[RuI(H2O)5]2+ in water, octahedral structure, 2S + 1 = 2 by ωB97M-V/SMD//B3LYP-D4 with no outer waters -> Wiberg bond order from Ru to I 0.77, lowest Wiberg bond order from Ru to water 0.28, highest Wiberg bond order from Ru to water 0.40